First-principles data

We ran ωB97X-D3(BJ) on the transition state of the gas-phase ligand exchange GeH2Cl2 + SiH4 → GeH3Cl + SiH3Cl (singlet path) and found that its d(Ge–Cl) of the breaking bond is 2.50 Å, its bond order (Mayer) of the Ge–Cl bond undergoing cleavage is 0.49, its d(Si–H) of the breaking bond is 1.62 Å, its bond order (Mayer) of the Si–H bond undergoing cleavage is 0.48, its Ge···H separation in the nascent bond is 1.67 Å and its Ge–H Mayer bond order (forming bond) is 0.44.
When the gas-phase protolysis GeCl2(OH)2 + H2O → GeCl(OH)3 + HCl is calculated with ωB97X-D3(BJ), the R_Ge–Cl (reacting bond in reactant 1) is 2.13 Å, the BO_Mayer(Ge–Cl) of the reacting bond in reactant 1 is 1.08, the Ge partial charge in the first reactant (Hirshfeld scheme) is 0.54 e, the r(H-O) for the reacting bond of reactant 2 is 0.96 Å and the Mayer bond order of the reacting H-O bond in the second reactant is 1.00.